First-principles data

| Crystal | System | Theory | Remark | Result |
|---|---|---|---|---|
| FeGaO2Cl2 | sheet | LDA | doubtful | ionisation energy 6.75 eV |
| CsCl-type IrAl | - | vdW-DF-cx | without LO-TO splitting | highest Γ-point phonon frequency 292 1/cm |